DFT (r2SCAN) predicts that the (10-13) surface of YZr2N3 (space group P-3m1) has a surface energy per unit area of 1.8 J/m^2.
DFT (r2SCAN) predicts that a (410) slab of YPd (space group P2₁3, No. 198) (remark: perhaps lowered by a distortion) has a surface energy per unit area of 0.9 J/m^2.
DFT-LDA gives the (10-14) surface of O3-NaTiO2 (space group R-3m) a surface energy per unit area of 0.8 J/m^2.
DFT (r2SCAN) predicts that a (001) slab of Y₄O₃N₂ (space group Cmcm, No. 63) (remark: may be polar) has a surface energy per unit area of 1.4 J/m^2.
r²SCAN+rVV10 predicts that a (001) slab of BiSbS₄ (space group Cmc2₁, No. 36) has a surface energy per unit area of 0.2 J/m^2.
r²SCAN+rVV10 gives a (0001) slab of CaYSi₂Te₆ (space group R3, No. 146) a surface energy per unit area of 0.2 J/m^2.
DFT (r2SCAN) predicts that a (0001) slab of Hf₂C (space group R3̄m, No. 166) has a surface energy per unit area of 1.9 J/m^2.
DFT (r2SCAN) gives a (310) slab of ScIn(PO₄)₂ (space group I4̄m2, No. 119) a surface energy per unit area of 0.9 J/m^2.
DFT (r2SCAN) gives a (110) slab of Heusler YPd₂Sn a surface energy per unit area of 1.1 J/m^2.
DFT (r2SCAN) predicts that a (101̄1) slab of Ag₂Ga (space group P6̄2m, No. 189) has a surface energy per unit area of 0.8 J/m^2.
DFT (r2SCAN) predicts that the (110) surface of CaMgGe3 (space group Pm-3n) (remark: perhaps lowered by a distortion) has a surface energy per unit area of 0.4 J/m^2.
DFT (r2SCAN) predicts that a (111) slab of Ba₈BiZn₄W₃O₂₄ (space group Pm3̄m, No. 221) (remark: perhaps lowered by a distortion) has a surface energy per unit area of 1.0 J/m^2.
r²SCAN+rVV10 predicts that a (101̄) slab of Na₅WSbSe₈ (space group C2, No. 5) has a surface energy per unit area of 0.3 J/m^2.
DFT (PBEsol) gives the (001) surface of ZrIn (space group Cmcm) a surface energy per unit area of 1.4 J/m^2.
DFT (r2SCAN) predicts that the (110) surface of LaCu16Ga8Al7Te32 (space group P-4) has a surface energy per unit area of 0.4 J/m^2.
DFT (r2SCAN) predicts that a (010) slab of ordered ScHf₀.₇₅Zr₀.₂₅Fe₄ (space group Cmm2, No. 35) has a surface energy per unit area of 2.4 J/m^2.